Calculated properties

We ran PBEsol on an isolated Ge adatom on Ti(0001) (remark: the program warned about an electronic state) and found that its shortest interatomic distance to Ti at the top of the lowest hopping barrier is 2.51 angstrom, its perpendicular height at the transition state for the most favourable hop, referenced to the clean surface's highest atom is 1.82 angstrom and its absolute Hirshfeld spin moment of the adatom at the saddle point of the easiest hop is 0.00 μ_B.